DFT results

Q: What does r²SCAN give for La₂YAg₅ (#139)?
A: The n(La 5d) per atom summed over filled states is 2.4, the barycentre of the filled part of the La 5d band referenced to the Fermi energy is -1.67 eV, the n(La 4f) per atom summed over filled states is 0.1, the barycentre of the filled part of the La 4f band referenced to the Fermi energy is -1.83 eV, the n(Y 4d) per atom summed over filled states is 2.2 and the barycentre of the filled part of the Y 4d band referenced to the Fermi energy is -1.97 eV.

Q: What does r2SCAN+U give for CuCr₃(PO₄)₄ (#6)?
A: The n(Cu 3d) per atom summed over filled states is 9.1, the VBM-referenced center of mass of the occupied Cu 3d partial DOS is -3.48 eV, the n(Cr 3d) per atom summed over filled states is 4.0, the VBM-referenced center of mass of the occupied Cr 3d partial DOS is -2.71 eV, the n(P 3p) per atom summed over filled states is 1.0 and the VBM-referenced center of mass of the occupied P 3p partial DOS is -5.85 eV.

Task: estimate the r²SCAN result for La2NiPd4Ga3 (P-4m2).
Answer: n(La 5d) per atom summed over filled states 2.0, barycentre of the filled part of the La 5d band referenced to the Fermi energy -2.49 eV, n(La 4f) per atom summed over filled states 0.2, barycentre of the filled part of the La 4f band referenced to the Fermi energy -1.91 eV, n(Ni 3d) per atom summed over filled states 8.9 and barycentre of the filled part of the Ni 3d band referenced to the Fermi energy -1.19 eV

Q: What does r2SCAN+rVV10 give for C11H9FN2O5 (P-1)?
A: The n(N 2p) per atom summed over filled states is 3.4, the VBM-referenced center of mass of the occupied N 2p partial DOS is -6.01 eV, the n(F 2p) per atom summed over filled states is 5.2 and the VBM-referenced center of mass of the occupied F 2p partial DOS is -6.08 eV.

Task: estimate the r²SCAN result for La₃CuSn₃ (#12).
Answer: n(Sn 5s) per atom summed over filled states 1.4, barycentre of the filled part of the Sn 5s band referenced to the Fermi energy -7.30 eV, n(Sn 5p) per atom summed over filled states 2.9 and barycentre of the filled part of the Sn 5p band referenced to the Fermi energy -2.02 eV

Task: estimate the r²SCAN result for Pd₇InP₂Te₂ (#139).
Answer: n(P 3p) per atom summed over filled states 3.4, barycentre of the filled part of the P 3p band referenced to the Fermi energy -4.15 eV, n(Te 5s) per atom summed over filled states 1.8, barycentre of the filled part of the Te 5s band referenced to the Fermi energy -11.52 eV, n(Te 5p) per atom summed over filled states 4.1 and barycentre of the filled part of the Te 5p band referenced to the Fermi energy -3.33 eV

Q: What does r²SCAN give for CoAsTe (#14)?
A: The n(Co 3d) per atom summed over filled states is 7.9, the barycentre of the filled part of the Co 3d band referenced to the Fermi energy is -2.17 eV, the n(As 4s) per atom summed over filled states is 1.7, the barycentre of the filled part of the As 4s band referenced to the Fermi energy is -11.35 eV, the n(As 4p) per atom summed over filled states is 3.5 and the barycentre of the filled part of the As 4p band referenced to the Fermi energy is -3.81 eV.

Task: estimate the r²SCAN result for Ti3Pd5 (Ibam).
Answer: n(Ti 3d) per atom summed over filled states 2.7, barycentre of the filled part of the Ti 3d band referenced to the Fermi energy -2.25 eV, n(Pd 4d) per atom summed over filled states 9.2 and barycentre of the filled part of the Pd 4d band referenced to the Fermi energy -3.70 eV

Q: What does r²SCAN give for V₅Ga₄ (#139)?
A: The n(V 3d) per atom summed over filled states is 4.0, the barycentre of the filled part of the V 3d band referenced to the Fermi energy is -1.58 eV, the n(Ga 4s) per atom summed over filled states is 1.1, the barycentre of the filled part of the Ga 4s band referenced to the Fermi energy is -7.02 eV, the n(Ga 4p) per atom summed over filled states is 2.3 and the barycentre of the filled part of the Ga 4p band referenced to the Fermi energy is -3.69 eV.

Task: estimate the r²SCAN result for Fe₄Rh₅In (#123).
Answer: n(Fe 3d) per atom summed over filled states 6.4, barycentre of the filled part of the Fe 3d band referenced to the Fermi energy -4.06 eV, n(Rh 4d) per atom summed over filled states 8.4, barycentre of the filled part of the Rh 4d band referenced to the Fermi energy -3.13 eV, n(In 5s) per atom summed over filled states 1.0 and barycentre of the filled part of the In 5s band referenced to the Fermi energy -6.90 eV

Q: What does r2SCAN+U+rVV10 give for MgMnCl₄ (#166)?
A: The n(Mn 3d) per atom summed over filled states is 5.2, the VBM-referenced center of mass of the occupied Mn 3d partial DOS is -2.82 eV, the n(Cl 3p) per atom summed over filled states is 5.7 and the VBM-referenced center of mass of the occupied Cl 3p partial DOS is -2.62 eV.

Q: What does r²SCAN give for ScMgCuGa (F-43m)?
A: The n(Ga 4p) per atom summed over filled states is 3.1 and the barycentre of the filled part of the Ga 4p band referenced to the Fermi energy is -2.66 eV.

Task: estimate the r²SCAN result for Y3Co2Ge7 (Cmmm).
Answer: n(Ge 4p) per atom summed over filled states 2.7 and barycentre of the filled part of the Ge 4p band referenced to the Fermi energy -3.40 eV

Task: estimate the r²SCAN result for Zr₄MoCu₃ (#123).
Answer: n(Zr 4d) per atom summed over filled states 3.2, barycentre of the filled part of the Zr 4d band referenced to the Fermi energy -1.90 eV, n(Mo 4d) per atom summed over filled states 5.5, barycentre of the filled part of the Mo 4d band referenced to the Fermi energy -1.57 eV, n(Cu 3d) per atom summed over filled states 9.6 and barycentre of the filled part of the Cu 3d band referenced to the Fermi energy -3.30 eV

Q: What does r²SCAN give for Sr₃Al₂Si₄ (#12)?
A: The n(Al 3p) per atom summed over filled states is 2.1, the barycentre of the filled part of the Al 3p band referenced to the Fermi energy is -4.19 eV, the n(Si 3p) per atom summed over filled states is 3.5 and the barycentre of the filled part of the Si 3p band referenced to the Fermi energy is -2.63 eV.

Q: What does r²SCAN give for Sm₂CoGa₈ (#123)?
A: The n(Sm 5d) per atom summed over filled states is 2.6, the barycentre of the filled part of the Sm 5d band referenced to the Fermi energy is -2.80 eV, the n(Co 3d) per atom summed over filled states is 8.0, the barycentre of the filled part of the Co 3d band referenced to the Fermi energy is -1.74 eV, the n(Ga 4s) per atom summed over filled states is 1.1 and the barycentre of the filled part of the Ga 4s band referenced to the Fermi energy is -6.28 eV.

Task: estimate the r²SCAN result for MgZr3N (Pm-3m).
Answer: n(Zr 4d) per atom summed over filled states 3.1, barycentre of the filled part of the Zr 4d band referenced to the Fermi energy -1.92 eV, n(N 2p) per atom summed over filled states 4.1 and barycentre of the filled part of the N 2p band referenced to the Fermi energy -5.01 eV

Q: What does r²SCAN give for Fr2OsO2F4 (C2/m)?
A: The n(Os 5d) per atom summed over filled states is 5.1, the VBM-referenced center of mass of the occupied Os 5d partial DOS is -4.69 eV, the n(O 2p) per atom summed over filled states is 4.7, the VBM-referenced center of mass of the occupied O 2p partial DOS is -3.46 eV, the n(F 2p) per atom summed over filled states is 5.6 and the VBM-referenced center of mass of the occupied F 2p partial DOS is -4.25 eV.

Q: What does r2SCAN+U give for AgCdMnCl₆ (#163)?
A: The n(Cl 3p) per atom summed over filled states is 5.6 and the barycentre of the filled part of the Cl 3p band referenced to the Fermi energy is -2.50 eV.

Task: estimate the r²SCAN result for Th₂Cd₃Pb₃ (#47).
Answer: n(Th 6d) per atom summed over filled states 3.3, barycentre of the filled part of the Th 6d band referenced to the Fermi energy -2.20 eV, n(Th 5f) per atom summed over filled states 0.5, barycentre of the filled part of the Th 5f band referenced to the Fermi energy -1.12 eV, n(Cd 4d) per atom summed over filled states 9.9 and barycentre of the filled part of the Cd 4d band referenced to the Fermi energy -9.08 eV

Q: What does r²SCAN give for LaCu₄Ge₂ (#65)?
A: The n(Ge 4s) per atom summed over filled states is 1.4, the barycentre of the filled part of the Ge 4s band referenced to the Fermi energy is -9.05 eV, the n(Ge 4p) per atom summed over filled states is 3.2 and the barycentre of the filled part of the Ge 4p band referenced to the Fermi energy is -3.35 eV.

Q: What does r²SCAN give for MgMnAu₂ (#123)?
A: The n(Mn 3d) per atom summed over filled states is 5.5, the barycentre of the filled part of the Mn 3d band referenced to the Fermi energy is -3.45 eV, the n(Au 5d) per atom summed over filled states is 9.8 and the barycentre of the filled part of the Au 5d band referenced to the Fermi energy is -5.12 eV.

Q: What does r²SCAN give for CaAuO₂ (#12)?
A: The n(Au 5d) per atom summed over filled states is 9.1, the VBM-referenced center of mass of the occupied Au 5d partial DOS is -3.42 eV, the n(O 2p) per atom summed over filled states is 5.1 and the VBM-referenced center of mass of the occupied O 2p partial DOS is -3.21 eV.

Task: estimate the r2SCAN+rVV10 result for PbAlCl₅ (#15).
Answer: n(Pb 6s) per atom summed over filled states 2.0, VBM-referenced center of mass of the occupied Pb 6s partial DOS -6.40 eV, n(Pb 6p) per atom summed over filled states 1.2, n(Al 3p) per atom summed over filled states 1.4, n(Cl 3p) per atom summed over filled states 5.5 and VBM-referenced center of mass of the occupied Cl 3p partial DOS -2.52 eV